{"compound": "2H-WSe₂", "system": "+1% uniaxial deformation along [11-20], cell otherwise fixed", "method": "rev-vdW-DF2", "energy relative to the unstrained structure [meV atom⁻¹]": 0.905, "uniaxial stress σ (positive in tension) [GPa]": 1.840}
{"compound": "antifluorite Mg₂Si", "system": "+2.4% uniaxial strain parallel to [001]", "method": "GGA-PBEsol", "energy relative to the unstrained structure [meV atom⁻¹]": 4.088, "uniaxial stress σ (positive in tension) [GPa]": 2.587}
{"compound": "Co₂N", "space_group": "Pnnm, #58", "system": "applied [010]–[100] shear of +5.4%", "method": "PET-OMat-S (machine-learned potential)", "energy relative to the unstrained structure [meV atom⁻¹]": 13.19, "shear stress σ_s [GPa]": 8.375}
{"compound": "CdPb₄STe₄", "space_group": "R-3m, #166", "system": "+2% uniaxial strain parallel to [1-100]", "method": "r²SCAN", "energy relative to the unstrained structure [meV atom⁻¹]": 1.641, "uniaxial stress σ (positive in tension) [GPa]": 0.790}
{"compound": "BiLi₂NaBr₆", "space_group": "R-3, #148", "system": "(0001)-plane biaxial strain: +2.25%", "method": "r²SCAN", "energy relative to the unstrained structure [meV atom⁻¹]": 3.500, "mean in-plane normal stress in the tension-positive convention [GPa]": 0.820}
{"compound": "InTlSeCl₆", "space_group": "I-4, #82", "system": "-2.4% uniaxial strain parallel to [001]", "method": "r²SCAN", "energy relative to the unstrained structure [meV atom⁻¹]": 0.895, "uniaxial stress σ (positive in tension) [GPa]": -0.431}
{"compound": "K3HCl2", "space_group": "P-3m1", "system": "+0.75% uniaxial strain along [11-20]", "method": "PET-OMat-S (machine-learned potential)", "energy relative to the unstrained structure [meV atom⁻¹]": 0.099, "uniaxial stress σ (positive in tension) [GPa]": 0.141}
{"compound": "InHg₂AgSe₄", "space_group": "I-42m, #121", "system": "(001)-plane biaxial strain: -3%, cell clamped out of plane", "method": "r2SCAN+D3(BJ)", "energy relative to the unstrained structure [meV atom⁻¹]": 19.30, "mean in-plane normal stress in the tension-positive convention [GPa]": -3.888}